{"formula": "amorphous InGaO_x (In/Ga = 1/5)", "case": "In atom (bonded to 5 O; 3.59 Å from the defect) at an O vacancy (charge +2; the missing O was bonded to 2 In and 2 Ga; nearest metals Ga at 1.7 Å, Ga at 2.2 Å, In at 2.5 Å, In at 2.9 Å and Ga at 3.1 Å)", "xc": "r²SCAN", "remark": "not checked against measurements; a learned potential made the glass; includes a lasting rearrangement of the glass; without the cell's charged background, about 0.2 eV higher per unit of positive charge; with the core hole its sign may differ", "In 1s XPS binding energy shift (initial-state approximation) referenced to the mean of all In sites in the defect-free film [eV]": -0.41, "ΔEB(In 1s, initial state) with respect to the same site in the defect-free cell [eV]": 0.18}
{"formula": "In-Ga-Zn oxide (amorphous, 5:1:3 metal atomic ratio)", "case": "In atom (bonded to 6 O; 3.72 Å from the defect) at an O vacancy (charge +2; the missing O was bonded to 3 In and 1 Zn; nearest metals Zn at 2.1 Å, In at 2.5 Å, In at 2.6 Å, In at 2.8 Å and Zn at 3.1 Å)", "xc": "r²SCAN", "remark": "not checked against measurements; a learned potential made the glass; includes a lasting rearrangement of the glass; without the cell's charged background, about 0.2 eV higher per unit of positive charge; with the core hole its sign may differ", "In 1s XPS binding energy shift (initial-state approximation) referenced to the mean of all In sites in the defect-free film [eV]": 0.28, "ΔEB(In 1s, initial state) with respect to the same site in the defect-free cell [eV]": 0.27}
{"formula": "In2O3 (amorphous)", "case": "In atom (bonded to 6 O; 3.94 Å from the defect) at interstitial H (charge +1; as a hydroxyl; nearest metals In at 2.7 Å, In at 2.7 Å, In at 2.7 Å, In at 3.2 Å and In at 3.8 Å)", "xc": "r²SCAN", "remark": "not checked against measurements; a learned potential made the glass; the structure isn't a minimum in HSE06; without the cell's charged background, about 0.2 eV higher per unit of positive charge; with the core hole its sign may differ", "In 1s XPS binding energy shift (initial-state approximation) referenced to the mean of all In sites in the defect-free film [eV]": -0.25, "ΔEB(In 1s, initial state) with respect to the same site in the defect-free cell [eV]": 0.07}
{"formula": "amorphous InGaO_x (In/Ga = 2/1)", "case": "In atom (bonded to 6 O; 2.54 Å from the defect) at interstitial H (charge +1; as a hydroxyl; nearest metals In at 2.5 Å, In at 2.5 Å, In at 2.6 Å, In at 2.9 Å and Ga at 3.0 Å)", "xc": "r²SCAN", "remark": "not checked against measurements; a learned potential made the glass; without the cell's charged background, about 0.2 eV higher per unit of positive charge; with the core hole its sign may differ", "In 1s XPS binding energy shift (initial-state approximation) referenced to the mean of all In sites in the defect-free film [eV]": -0.23, "ΔEB(In 1s, initial state) with respect to the same site in the defect-free cell [eV]": 0.11}
{"formula": "amorphous In-Ga-Zn oxide (In:Ga:Zn = 5:1:6)", "case": "In atom (with a share of the trapped electrons; neighbours O at 2.10, 2.14 and 2.22 Å; nearest metal In at 2.98 Å; 3.08 Å from the defect) at interstitial H (charge -1; as a hydroxyl; nearest metals In at 2.6 Å, In at 2.6 Å, In at 2.6 Å, Ga at 2.7 Å and Zn at 2.9 Å)", "xc": "r²SCAN", "remark": "not checked against measurements; a learned potential made the glass; it may ionize in a larger cell; metals trap two of the electrons, and in HSE06 such forms are almost never as stable as charge +1; includes a lasting rearrangement of the glass; without the cell's charged background, about 0.2 eV higher per unit of positive charge; with the core hole its sign may differ", "In 1s XPS binding energy shift (initial-state approximation) referenced to the mean of all In sites in the defect-free film [eV]": 0.07, "ΔEB(In 1s, initial state) with respect to the same site in the defect-free cell [eV]": -0.04}
{"formula": "In-Ga-Zn oxide (amorphous, 2:1:2 metal atomic ratio)", "case": "In atom (bonded to 6 O; 3.28 Å from the defect) at interstitial H (charge +1; as a hydroxyl; nearest metals In at 2.5 Å, In at 2.5 Å, In at 2.7 Å, Zn at 3.0 Å and In at 3.3 Å)", "xc": "r²SCAN", "remark": "not checked against measurements; a learned potential made the glass; without the cell's charged background, about 0.2 eV higher per unit of positive charge; with the core hole its sign may differ", "In 1s XPS binding energy shift (initial-state approximation) referenced to the mean of all In sites in the defect-free film [eV]": -0.11, "ΔEB(In 1s, initial state) with respect to the same site in the defect-free cell [eV]": 0.11}
{"formula": "In-Ga-Zn oxide (amorphous, 4:1:1 metal atomic ratio)", "case": "In atom (neighbours O at 2.12, 2.15, 2.18, 2.21 and 2.22 Å; H at 1.80 Å; nearest metal In at 3.00 Å; 1.8 Å from the defect) at an O vacancy with one H 4.0 Å away (charge -1; as H on metal; the missing O was bonded to 4 In; the metals nearest to the vacant site are In at 1.7 Å, In at 1.9 Å, In at 2.0 Å, Zn at 3.7 Å and Ga at 3.8 Å)", "xc": "r²SCAN", "remark": "not checked against measurements; a learned potential made the glass; metals trap two of the electrons, and in HSE06 such forms are almost never as stable as charge +1; without the cell's charged background, about 0.2 eV higher per unit of positive charge; with the core hole its sign may differ", "In 1s XPS binding energy shift (initial-state approximation) referenced to the mean of all In sites in the defect-free film [eV]": -0.07, "ΔEB(In 1s, initial state) with respect to the same site in the defect-free cell [eV]": 0.08}
{"formula": "In-Ga-Zn oxide (amorphous, 2:3:1 metal atomic ratio)", "case": "In atom (bonded to 6 O; 3.74 Å from the defect) at an O vacancy (charge +2; the missing O was bonded to 2 In and 2 Ga; nearest metals Ga at 2.4 Å, In at 2.5 Å, Ga at 2.6 Å, In at 2.9 Å and In at 3.6 Å)", "xc": "r²SCAN", "remark": "not checked against measurements; a learned potential made the glass; without the cell's charged background, about 0.2 eV higher per unit of positive charge; with the core hole its sign may differ", "In 1s XPS binding energy shift (initial-state approximation) referenced to the mean of all In sites in the defect-free film [eV]": 0.31, "ΔEB(In 1s, initial state) with respect to the same site in the defect-free cell [eV]": 0.20}
{"formula": "amorphous InZnO_x (In/Zn = 5/1)", "case": "In atom (bonded to 6 O; to 5 O without the defect; 2.90 Å from the defect) at an O vacancy (charge +2; the missing O was bonded to 4 In; nearest metals In at 1.8 Å, In at 2.4 Å, In at 2.9 Å, In at 3.0 Å and Zn at 3.2 Å)", "xc": "r²SCAN", "remark": "not checked against measurements; a learned potential made the glass; without the cell's charged background, about 0.2 eV higher per unit of positive charge; with the core hole its sign may differ", "In 1s XPS binding energy shift (initial-state approximation) referenced to the mean of all In sites in the defect-free film [eV]": 0.40, "ΔEB(In 1s, initial state) with respect to the same site in the defect-free cell [eV]": 0.12}
{"formula": "amorphous In-Zn oxide (In:Zn = 2:1)", "case": "In atom (bonded to 5 O; to 6 O without the defect; 2.47 Å from the defect) at interstitial H (charge -1; as a hydroxyl; nearest metals In at 2.4 Å, In at 2.5 Å, In at 2.6 Å, Zn at 2.6 Å and In at 2.9 Å)", "xc": "r²SCAN", "remark": "not checked against measurements; a learned potential made the glass; the structure isn't a minimum in HSE06; it may ionize in a larger cell; metals trap two of the electrons, and in HSE06 such forms are almost never as stable as charge +1; includes a lasting rearrangement of the glass; without the cell's charged background, about 0.2 eV higher per unit of positive charge; with the core hole its sign may differ", "In 1s XPS binding energy shift (initial-state approximation) referenced to the mean of all In sites in the defect-free film [eV]": -0.05, "ΔEB(In 1s, initial state) with respect to the same site in the defect-free cell [eV]": 0.16}
{"formula": "In-Ga-Zn oxide (amorphous, 1:1:2 metal atomic ratio)", "case": "In atom (bonded to 5 O and 1 H; to 5 O without the defect; 1.87 Å from the defect) at interstitial H (charge -1; as H on metal; nearest metals Ga at 1.7 Å, In at 1.9 Å, Zn at 2.8 Å, Zn at 2.9 Å and Zn at 3.2 Å)", "xc": "r²SCAN", "remark": "not checked against measurements; a learned potential made the glass; usually not the lowest form at this charge; without the cell's charged background, about 0.2 eV higher per unit of positive charge; with the core hole its sign may differ", "In 1s XPS binding energy shift (initial-state approximation) referenced to the mean of all In sites in the defect-free film [eV]": -0.52, "ΔEB(In 1s, initial state) with respect to the same site in the defect-free cell [eV]": -0.44}
{"formula": "a-InGaZnO4 model prepared by cooling at 3 K/ps", "case": "In atom (bonded to 5 O; 3.04 Å from the defect) at interstitial H (charge +1; as a hydroxyl; nearest metals Ga at 2.3 Å, Ga at 2.6 Å, In at 2.8 Å, Zn at 2.9 Å and In at 3.0 Å)", "xc": "r²SCAN", "remark": "not checked against measurements; a learned potential made the glass; includes a lasting rearrangement of the glass; without the cell's charged background, about 0.2 eV higher per unit of positive charge; with the core hole its sign may differ", "In 1s XPS binding energy shift (initial-state approximation) referenced to the mean of all In sites in the defect-free film [eV]": -0.05, "ΔEB(In 1s, initial state) with respect to the same site in the defect-free cell [eV]": 0.05}
{"formula": "amorphous InZnO_x (In/Zn = 1/1)", "case": "In atom (bonded to 6 O; 2.72 Å from the defect) at interstitial H (charge -1; as a hydroxyl; nearest metals In at 2.5 Å, In at 2.5 Å, In at 2.7 Å, Zn at 2.8 Å and In at 2.9 Å)", "xc": "r²SCAN", "remark": "not checked against measurements; a learned potential made the glass; it may ionize in a larger cell; metals trap two of the electrons, and in HSE06 such forms are almost never as stable as charge +1; without the cell's charged background, about 0.2 eV higher per unit of positive charge; with the core hole its sign may differ", "In 1s XPS binding energy shift (initial-state approximation) referenced to the mean of all In sites in the defect-free film [eV]": 0.56, "ΔEB(In 1s, initial state) with respect to the same site in the defect-free cell [eV]": 0.06}
{"formula": "amorphous InGaO_x (In/Ga = 3/1)", "case": "In atom (bonded to 5 O; to 6 O without the defect; 2.58 Å from the defect) at an O vacancy holding one H (charge +1; as H on metal; the missing O was bonded to 3 In and 1 Ga; nearest metals In at 2.0 Å, In at 2.4 Å, Ga at 2.5 Å, In at 2.6 Å and In at 2.8 Å)", "xc": "r²SCAN", "remark": "not checked against measurements; a learned potential made the glass; includes a lasting rearrangement of the glass; without the cell's charged background, about 0.2 eV higher per unit of positive charge; with the core hole its sign may differ", "In 1s XPS binding energy shift (initial-state approximation) referenced to the mean of all In sites in the defect-free film [eV]": -0.07, "ΔEB(In 1s, initial state) with respect to the same site in the defect-free cell [eV]": 0.13}
{"formula": "amorphous In-Zn oxide (In:Zn = 1:3)", "case": "In atom (bonded to 5 O; to 6 O without the defect; 2.66 Å from the defect) at interstitial H (charge -1; as a hydroxyl; nearest metals Zn at 2.5 Å, In at 2.5 Å, Zn at 2.6 Å, In at 2.7 Å and Zn at 2.7 Å)", "xc": "r²SCAN", "remark": "not checked against measurements; a learned potential made the glass; it may ionize in a larger cell; metals trap two of the electrons, and in HSE06 such forms are almost never as stable as charge +1; without the cell's charged background, about 0.2 eV higher per unit of positive charge; with the core hole its sign may differ", "In 1s XPS binding energy shift (initial-state approximation) referenced to the mean of all In sites in the defect-free film [eV]": 0.20, "ΔEB(In 1s, initial state) with respect to the same site in the defect-free cell [eV]": 0.21}
{"formula": "In-Ga-Zn oxide (amorphous, 1:4:1 metal atomic ratio)", "case": "In atom (bonded to 5 O; to 6 O without the defect; 2.48 Å from the defect) at an O vacancy (charge 0; the missing O was bonded to 1 In and 3 Ga; nearest metals Ga at 1.5 Å, Ga at 2.0 Å, Ga at 2.4 Å, In at 2.5 Å and Ga at 3.2 Å)", "xc": "r²SCAN", "remark": "not checked against measurements; a learned potential made the glass; with the core hole its sign may differ", "In 1s XPS binding energy shift (initial-state approximation) referenced to the mean of all In sites in the defect-free film [eV]": 0.24, "ΔEB(In 1s, initial state) with respect to the same site in the defect-free cell [eV]": 0.18}